GGA-PBEsol gives Hf0.5Zr0.5O2:Al (Pca2₁, 6.25% cation-site substitution, 1.56% of O sites vacant for charge balance) ((111)-oriented film, ε = -1% (biaxial), one Hf15Zr15Al2O63 special quasirandom structure, monodomain, x1 along the long cell axis, x3 along P referenced to fluorite) (remark: not checked against measurements) an elastic constant C44 of 71 GPa, an elastic constant C55 of 52 GPa and an elastic constant C66 of 99 GPa.

LDA gives wurtzite Al0.75Sc0.25N with Si on 6.25% of the cation sites and compensating vacancies on 2.08% of the cation sites ((0001) film at -3% biaxial strain, one quasi-random Al32Sc12Si3N48 cell) (remark: the same calculation in r2SCAN+rVV10 missed its lab check) an optical permittivity perpendicular to c of 5.15 and an optical permittivity along c of 5.42.

HSE06 predicts that a Si dangling bond (backed by two Ge and one O) near the interface of HfO2/SiO2 on Si0.75Ge0.25(001) strained to Si (0.4 Å into the Si0.75Ge0.25 from interface 4, the lower (001) face of Si0.75Ge0.25 against SiO2, total charge 0, reaction: Si-H + HF → Si-F + H2) (remark: one path at one site in one model; an end point may not be fully relaxed; the products have a lower arrangement; not checked against measurements) has an energy of the final state relative to the neutral passivated site alone and HF in the gas of -1.29 eV.

PBE0-D3(BJ)/SMD//B3LYP-D4 with no outer waters gives the aqueous conversion of [Al(C2HO4)(H2O)4]²⁺ (octahedral, singlet, ligand bound by 2 carboxyl O, protonated at carboxyl O) to [Al(C2HO4)(H2O)5]²⁺ (octahedral, singlet, ligand bound by 1 carboxyl O, protonated at carboxyl O) (balanced by liquid water; ligand, in any protonation state: oxalate) (remark: not checked against measurements) a standard Gibbs energy change at 25 °C of -2.9 kJ/mol.

PBE0-D3(BJ)//ωB97X-D3(BJ) predicts that the gas-phase dissociative ionization e⁻ + Mg(NH2)(NEt2) → Mg(NEt2)⁺ (rearranged) + NH2 + 2 e⁻ (remark: not checked against measurements) has a thermochemical threshold energy at 0 K of 10.06 eV.

ωB97X-D3(BJ) gives gaseous GaMe2(OSiH3)⁻ (doublet, anion of: dimethyl(siloxo)gallium) a zero-point energy of 2.700 eV.

r2SCAN-D4//PBE0-D3(BJ) gives the gas-phase reaction Sn(NMe2)(OH)3 → Sn(OH)3 + NMe2 (remark: not checked against measurements) a bond dissociation enthalpy at 298 K of 212.7 kJ/mol.

r2SCAN+rVV10 gives the reaction MoCl5 → MoCl4* + Cl* at a full inhibitor layer of bis(dimethylamino)dimethylsilane (bound by SiMe2(NMe2)2 → SiC6H17N2* + ½ H2; 1.2 per nm²) on clean Pt(111) (slab cell with a surface area of 1.67 nm²) a reacting Mo-Cl distance at the transition state of 3.31 Å, a reacting Mo-Pt distance at the transition state of 2.52 Å and a reacting Cl-Pt distance at the transition state of 3.45 Å.

PBEsol on rescaled r2SCAN geometries gives decohesion at a (111) layer of rhenium atoms substituting for copper in Cu (copper) in Fm-3m (4.52 Re atoms/nm² (1 per 4 primitive surface cells), charge-neutral supercell, cleaved between atomic layers 2.06 Å apart) (remark: not checked against measurements; may be of another magnetic state) a relaxed work of separation (both faces together) of 3.67 J/m².

ωB97M-V/SMD//B3LYP-D4 with no outer waters gives [Pt(NH3)(OH)(H2O)2]⁺ dissolved in water (singlet, square-planar structure) an intrinsic atomic orbital charge on Pt of 0.84 e, an intrinsic atomic orbital charge on the ammonia ligand of 0.34 e, a mean intrinsic atomic orbital charge per water ligand of 0.19 e, an intrinsic atomic orbital charge on the hydroxide ligand of -0.57 e and an intrinsic atomic orbital charge on the most positive H of 0.449 e.

r2SCAN+rVV10 predicts that HfCl4 adsorbed on a full inhibitor layer of ethanol (bound by EtOH + OH* → C2H5O* + H2O; 5.6 per nm²), less one molecule per cell, on Cu2O(100) with a bridging OH density of 5.6 nm⁻², as a model of the native oxide on Cu (slab cell with a surface area of 1.43 nm²) has a shortest distance from the molecule's Cl to the surface's H of 2.51 Å, a shortest distance from the molecule's Hf to the surface's O of 2.16 Å, a height of the precursor's Hf above the undisturbed layer's top heavy atom of 0.3 Å and a net Bader charge of the adsorbed molecule of -0.09 e.

LAK on r2SCAN geometries predicts that a Ga atom (neighbours O at 1.80, 1.82, 1.84 and 1.88 Å; nearest metal Ga at 3.01 Å; 4.89 Å from the defect) at an O vacancy (charge +1; the missing O was bonded to 3 Ga; nearest metals Ga at 1.8 Å, Ga at 2.1 Å, Ga at 2.6 Å, Ga at 3.1 Å and Ga at 3.1 Å) in amorphous gallium-zinc oxide (5:1 Ga:Zn) (remark: not checked against measurements; a learned potential made the glass; the isotropic part lacks core polarization; this form is never the stable one in HSE06) has an isotropic ⁶⁹Ga hyperfine coupling of 20.3 MHz, a principal ⁶⁹Ga hyperfine value (smallest in size) of 19.0 MHz, a principal ⁶⁹Ga hyperfine value (middle in size) of 19.5 MHz and a principal ⁶⁹Ga hyperfine value (largest in size) of 22.4 MHz.